Calculated properties

Q: What does DFT (r2SCAN) give for Au1 Ba6 Pd2 Pt1 (No. 146)?
A: The formation enthalpy is -0.6 eV per atom.

Q: What does DFT (r2SCAN) give for Au1 In1 Pd2 (No. 225)?
A: The formation enthalpy is -0.4 eV per atom.

Task: estimate the DFT (r2SCAN) result for Ge7 La3 Pd2 (No. 10).
Answer: formation enthalpy -0.7 eV per atom

Task: estimate the DFT (r2SCAN) result for Na2 O6 Pd2 Zn1 (No. 12).
Answer: formation enthalpy -1.2 eV per atom

Task: estimate the DFT (r2SCAN) result for B2 Ga1 Mg2 Pt5 (No. 127).
Answer: formation enthalpy -0.6 eV per atom

Task: estimate the DFT (r2SCAN) result for Na4Au2SbP (Amm2).
Answer: formation enthalpy -0.6 eV per atom

Task: estimate the DFT (r2SCAN) result for Ca2 Pd1 Si3 Zn4 (No. 115).
Answer: formation enthalpy -0.4 eV per atom

Task: estimate the r²SCAN+rVV10 result for Cd1 F2 I2 Tl2 (No. 139).
Answer: formation enthalpy -1.5 eV per atom

Q: What does r²SCAN+rVV10 give for NbPOCl8 (Pnma)?
A: The formation enthalpy is -1.5 eV per atom.

Task: estimate the DFT (r2SCAN) result for In2 La6 Zn1 (No. 189).
Answer: formation enthalpy -0.4 eV per atom

Q: What does DFT (r2SCAN) give for ScZr2Sn (Cmcm)?
A: The formation enthalpy is -0.5 eV per atom.

Task: estimate the DFT (r2SCAN) result for Ag4 La1 Mg2 (No. 139).
Answer: formation enthalpy -0.3 eV per atom